First-principles data

C₂O₂Ti₃ in No. 164 | r2SCAN+rVV10 | mean atomic volume 10.7 Å³/atom
CsNaAg4Te3 in P4/mmm | DFT (PBE) | net magnetic moment μ 0.00 μB per atom
monoclinic CsLiO₄S | r2SCAN0 | net magnetic moment μ 0.00 μB per atom
HgPd₄SnZn₂ in No. 123 | r2SCAN meta-GGA | bulk modulus 137 GPa